Simulation summary

crystal, symmetry, case, theory, result
(101)-oriented Ge surface, #139, 10.3 Å layer with hydrogen surface passivation, GGA-PBE, E_vac − E_CBM 3.8 eV
ScInO3, R3c, -, GGA-PBE, formation energy per atom -2.5 eV per atom